First-principles data

Compound & System & Functional & Remark & Result \\
\hline
unsupported 8-cation-layer ZrO2 (011) slab cleaved from the centrosymmetric orthorhombic Pbcn phase & reference cell for hkl: 5.0 × 5.6 × 5.2 Å, adsorbate loading per face: 2 H2O per 38 Å² & r2SCAN+rVV10 & this method missed its lab check; the Pbcn crystal isn't quite a minimum; it may have no barrier to the lower form; rough, as the bare film leaves this phase; only metastable & total-energy change on adsorption per H2O added to the pristine slab (negative if stabilizing) -1.640 eV \\
unsupported 6-cation-layer (001) slab cleaved from ferroelectric o-HfO2 (Pca21) & 1×2 slab, polar c axis, 3 added F⁻ at the positive face and as many F on O sites at the negative face per 52 Å² cell & r2SCAN on r2SCAN+rVV10 geometries & not checked against measurements; includes the effect of the field from its faces' net charge; it may have no barrier to the lower form; rough, as the bare film leaves this phase; only metastable & energy of reaction of HF with the clean slab to give surface charges and H2O, per charge pair (negative if downhill) -2.250 eV \\
unsupported 8-cation-layer (001) slab cleaved from ferroelectric o-Hf0.5Zr0.5O2 (Pca21) & 2 F in place of one O at a substitution density of 2 per 26 Å² on each surface, polar axis [001], Hf and Zr occupying alternate planes, face polarity assigned from the original cut & r2SCAN+rVV10 & not checked against measurements; the film left that phase as it relaxed, and what it became depends on the search; rough, as the bare film leaves this phase & substitution energy per O replaced with 2 F, relative to the clean slab, with HF as reactant and H2O as by-product (negative if exothermic) -2.840 eV \\